Calculated properties

[PBE0@PBE] WNbAgO₆ (space group R3, No. 146): theoretical Eg (direct) = 4.502 eV
[GGA-PBEsol] FeGa (space group Pm-3m), on the lattice of RuGa: net spin moment = 0.9 μB per atom
[LDA] Bi2Te3-type In₂Te₃ (space group R3̄m, No. 166): DOS within ~0.2 eV of EF = 0.276 states/eV per atom
[GGA-PBEsol] YNaGe₂O₆ (space group P4/mmm, No. 123), under an applied pressure of 8 GPa: average volume per atom = 10 Å^3/atom
[r²SCAN] ordered Sr₀.₅Ba₀.₅ZrO₃ (space group P4/mmm, No. 123) (remark: doubtful): directional harmonic mean hole mass ⟨1/mh*⟩⁻¹ = 1.282 m0
[HSE06@PBE] cubic AlLaO₃ (space group Pm3̄m, No. 221), (111) plane strained biaxially by +1.2%: theoretical band gap = 5.1 eV [observed: unstrained AlLaO3 (perovskite): band gap = 5.6 eV (d-state bandgap)]
[GGA-PBE] VS₂, 2D slab: work function Φ = 5.5 eV
[GGA-PBE] Sn₂CuIn (space group P6̄m2, No. 187), in the AuCuSn₂ lattice: DOS within ~0.2 eV of EF = 0.386 states/eV per atom
[LDA] TiNb (space group Pm3̄m, No. 221), in the NbRu lattice: DOS within ~0.2 eV of EF = 1.616 states/eV per atom, Fermi-surface average of vF = 4.626 10⁵ m/s
[LDA] ordered Ba₀.₅Ca₀.₅SnO₃ (space group Fm3̄m, No. 225): E_f = -2.5 eV per atom
[MACE-MPA-0 (machine-learned potential)] NbPb₂ScO₆ (space group Amm2, No. 38), (100) plane strained biaxially by -4.5%: strain energy = 33.76 meV/atom, average in-plane stress (σxx + σyy)/2 (tensile > 0) = -9.594 GPa
[MS2] Sn3Si (space group P-4m2), +1.6% uniaxial strain along [110]: strain energy = 1.381 meV/atom, uniaxial normal stress (compression negative) = 0.918 GPa